First-principles data

cubic La3YO in Pm-3m, same cell size and shape as La3InO
functional: mBEEF
theoretical energy gap: 0.0 eV